otherwise hydrogen-terminated Ge(001) 2x1 surface, reaction SnH3* → SnH* + H2(g) (elimination from an adsorbed fragment; the group's H leaves with one of its own H atoms) at the two atoms of one dimer (Ge-SnH3 and Ge-H), 2.56 nm² surface cell by r²SCAN+rVV10 (remark: the surface rearranged as it relaxed) → zero-point correction to the activation barrier -0.08 eV, zero-point correction to the reaction energy (to the separated products) -0.10 eV
H-covered diamond(111), reaction H* + H* → H2(g) (recombinative desorption) at two neighbouring top atoms (C-H and C-H), 0.88 nm² supercell by r²SCAN+rVV10 → zero-point correction to the activation barrier -0.33 eV, zero-point correction to the reaction energy (to the separated products) -0.41 eV
hydroxylated α-cristobalite SiO2(101) (single silanols, 4.9 OH/nm²), reaction O-H* + SiMe3(NHSiMe3) → O-SiMe2(NHSiMe3)* + CH4 (first ligand exchange), 1.63 nm² supercell by r²SCAN+rVV10 → zero-point correction to the activation barrier (from the adsorbed state) -0.07 eV, zero-point correction to the transition-state energy (relative to the separated reactants) -0.04 eV, zero-point correction to the adsorption energy before reaction 0.04 eV, zero-point correction to the reaction energy (from the separated reactants to the separated products) -0.01 eV
clean GaN(0001)-(2×2) surface with Ga adatoms, reaction N2H4(g) → N2H3* + H* (dissociative adsorption; N2H3 goes to the Ga rest atom and H to the Ga adatom) at an adatom and the nearest rest atom (bare Ga and bare Ga), 1.05 nm² surface cell by r²SCAN+rVV10 → zero-point correction to the activation barrier (from the adsorbed state) -0.22 eV, zero-point correction to the transition-state energy (relative to the separated reactants) -0.14 eV, zero-point correction to the adsorption energy before reaction 0.09 eV, zero-point correction to the reaction energy (from the separated reactants to the product) -0.10 eV
(001)-(2×1) surface of Si with a Ge surface layer one atom thick, clean away from the reaction site, reaction SiHCl2* → SiCl2* + H* (decomposition of an adsorbed fragment; the group's H moves to a surface Ge atom that is two bonds from its site, and its Si atom bonds to a surface Ge atom that is three or more bonds from its site) at the two atoms of one dimer (Ge-SiHCl2 and Ge-H), 2.36 nm² surface cell by r²SCAN+rVV10 (remark: a bare dimer is flat rather than buckled in some state; its electronic state is in doubt) → zero-point correction to the activation barrier -0.03 eV
H-covered 4H-SiC(0001), reaction SiH2Cl2(g) + H* → SiH2Cl* + HCl(g) (exchange with a surface group; the two bonds swap partners) at a surface Si atom, 0.98 nm² surface cell by r²SCAN+rVV10 → zero-point correction to the activation barrier (from the adsorbed state) -0.09 eV, zero-point correction to the transition-state energy (relative to the separated reactants) -0.08 eV, zero-point correction to the adsorption energy before reaction 0.01 eV, zero-point correction to the reaction energy (from the separated reactants to the separated products) -0.08 eV
Ru(0001) with a terrace F coverage of 1.0 nm⁻², etch step *RuO2 + *F → RuO2F(g) (the Ru is an adatom, and takes F from the terrace), 1.01 nm² surface cell by r²SCAN+rVV10 (remark: a structure isn't fully relaxed) → zero-point correction to the activation barrier 0.00 eV
amorphous AlF3 model, ligand transfer F* + Al(CH3)3 → CH3* + AlF(CH3)2, which hands CH3 to a top Al atom (originally bonded to 5 F), 1.39 nm² surface cell by r²SCAN+rVV10 (remark: one site of one small amorphous model) → zero-point correction to the activation barrier (from the adsorbed state) -0.03 eV, zero-point correction to the transition-state energy (relative to the separated reactants) 0.06 eV, zero-point correction to the adsorption energy before reaction 0.09 eV, zero-point correction to the reaction energy (from the separated reactants to the separated products) 0.01 eV
AlN(10-10) with all outermost Al and N atoms singly capped by F and H respectively, etch step *AlF + *NH + HF(g) → *AlF-F + *NH-H (HF splitting its H-F bond over AlF and NH), 0.93 nm² surface cell by r²SCAN+rVV10 → zero-point correction to the activation barrier (from the adsorbed state) -0.07 eV, zero-point correction to the transition-state energy (relative to the separated reactants) 0.00 eV, zero-point correction to the adsorption energy before reaction 0.07 eV, zero-point correction to the reaction energy (from the separated reactants to the product) 0.12 eV
clean Si(001)-2×1 with rebonded SB steps, reaction Si2H6(g) → Si2H5* + H* (dissociative adsorption) at the two atoms of the upper terrace's last dimer (bare Si and bare Si), 4.73 nm² cell by r²SCAN+rVV10 (remark: the steps were kept buckled, though a level form with spins is lower in some methods) → zero-point correction to the activation barrier (from the adsorbed state) 0.01 eV, zero-point correction to the transition-state energy (relative to the separated reactants) 0.02 eV, zero-point correction to the adsorption energy before reaction 0.01 eV, zero-point correction to the reaction energy (from the separated reactants to the product) 0.05 eV
bare Rh(111), reaction OMe* → O* + CH3* (ligand's decomposition on a metal; following MeOH → OMe* + H), 0.99 nm² cell by r²SCAN+rVV10 (remark: r2SCAN+rVV10's magnetism here may be an artefact) → zero-point correction to the activation barrier -0.10 eV, zero-point correction to the reaction energy -0.10 eV
pristine monoclinic HfO2(001), etch step *Hf + *OH + HBr(g) → *Hf-Br + H2O(g) (HBr turning OH into H2O; once the site has reacted with 1 HBr), 1.06 nm² surface cell by r²SCAN+rVV10 (remark: the reference surface relaxed to a lower form; the saddle covers only a later part of the step; the surface is metastable, as it has a lower form) → zero-point correction to the activation barrier (from the adsorbed state) -0.05 eV, zero-point correction to the transition-state energy (relative to the separated reactants) 0.00 eV
fluorinated β-Ga2O3(010), with 11.6 F per nm², ligand transfer F* + Hacac → acac* + HF, which hands acac to a top Ga atom (originally bonded to 3 F and 2 O), 1.37 nm² cell by r²SCAN+rVV10 (remark: the saddle may be that of another motion; the surface is metastable, as it has a lower form) → zero-point correction to the activation barrier (from the adsorbed state) -0.07 eV, zero-point correction to the transition-state energy (relative to the separated reactants) -0.05 eV
amorphous Si3N4 surface terminated with 4.3 NH2 and 4.3 NH per nm², etch step (*N)3Si(NH2) + HF(g) + H2O(g) → (*N)3SiF + H2O(g) + NH3(g) (HF replacing NH2, with H2O as the proton's relay), scission of the 1.73 Å bond at the Si with starting Si-N bonds of 1.73, 1.73, 1.79 and 1.79 Å, in-plane cell area 1.16 nm² by r²SCAN+rVV10 (remark: one patch of a glass that a learned potential made; one site of one small amorphous model; the saddle covers only a later part of the step; the surface is metastable, as it has a lower form) → zero-point correction to the activation barrier (from the adsorbed state) 0.05 eV, zero-point correction to the transition-state energy (relative to the separated reactants) 0.24 eV
clean α-Al2O3(0001) surface, reaction H2 → H* + H* (dissociative adsorption), 1.37 nm² surface cell by r²SCAN+rVV10 → zero-point correction to the activation barrier (from the adsorbed state) 0.00 eV, zero-point correction to the transition-state energy (relative to the separated reactants) 0.11 eV, zero-point correction to the adsorption energy before reaction 0.11 eV, zero-point correction to the reaction energy (from the separated reactants to the product) 0.22 eV
Cu(111) with a terrace I coverage of 1.1 nm⁻², etch step *Cu + *I → CuI(g) (the Cu is an adatom, and takes I from the terrace), 0.88 nm² surface cell by r²SCAN+rVV10 → zero-point correction to the activation barrier -0.01 eV, zero-point correction to the reaction energy (to the separated products) -0.02 eV